1. Sr6Cu5AgZn6 in P-6: HSE12s (remark: doubtful: it includes the strain energy of another functional's geometry) energy of mixing from SrAgZn and SrCuZn in the P-62m structure -0.095 meV/atom
2. Sr₆CuAg₅Zn₆ intermetallic in P6̄2m, No. 189: hybrid DFT (HSE06) (remark: doubtful: it includes the strain energy of another functional's geometry) energy of mixing from SrAgZn and SrCuZn in the P-62m structure -1.915 meV/atom